r²SCAN+rVV10 gives Pmn21 Cu2HgSiSe4(110) on Fm-3m HoN(100) a work of separation of 0.622 J m-2, a minimum interfacial distance of 2.15 Å and an interface dipole potential of 1.07 eV.

r²SCAN+rVV10 predicts that lithium telluride (111)/tetragonal barium titanate (210) has a work of separation of 0.940 J m-2, a minimum interfacial distance of 1.77 Å and an interface dipole potential of 0.192 eV.

r2SCAN gives a (211)-oriented BaTaO3 surface (Pm-3m) a specific surface energy of 1.3 J m-2.

r²SCAN+rVV10 with HSE06 band edges predicts that an In2Se3-oct/gallium selenide van der Waals heterostructure has an electron barrier from GaSe into In2Se3-oct of -1.92 eV.

r²SCAN+rVV10 with HSE06 band edges gives bismuth oxyfluoride (001) deposited on strontium titanate (100) a hole barrier from BiOF into SrTiO3 of -0.584 eV and an electron barrier from SrTiO3 into BiOF of 0.283 eV.

DD-r²SCANH with spin-orbit coupling predicts that calcium iodide (P-3m1) has an E_g^dir − E_g (DD-r2SCANH) of 0.72 eV.

r²SCAN+rVV10 with HSE06 band edges predicts that Pm-3m KTaO3(110) on Pm-3m BaSnO3(110), fit 2 has a hole barrier from KTaO3 into BaSnO3 of 0.106 eV and an electron barrier from BaSnO3 into KTaO3 of 0.952 eV.

r²SCAN+rVV10 gives manganese antimonide (10-10)/copper aluminum disulfide (101) (remark: this method failed a lab check: work of separation) a work of separation of 0.633 J m-2.

r²SCAN+rVV10 gives P63/mmc Ti2AlC(0001) on 4H SiC(0001)A (remark: this method failed a lab check: work of separation) a work of separation of 5.38 J m-2.

r²SCAN+rVV10 with HSE06 band edges gives Ho2O2Se(0001) deposited on iron diarsenide (010) (remark: 4f levels left out) a hole barrier from Ho2O2Se into FeAs2 of 0.0497 eV and an electron barrier from FeAs2 into Ho2O2Se of 1.69 eV.

r²SCAN+rVV10 with HSE06 band edges gives a tungsten disulfide/titanium nitride bromide van der Waals heterostructure (remark: this method failed a lab check: barrier for holes) a hole barrier from TiNBr into WS2 of -1.09 eV.

r²SCAN+rVV10 predicts that rhodium(100)/lutetium monosulfide (100) has a work of separation of 3.71 J m-2, a minimum interfacial distance of 2.87 Å and a contact potential difference of 2.78 eV.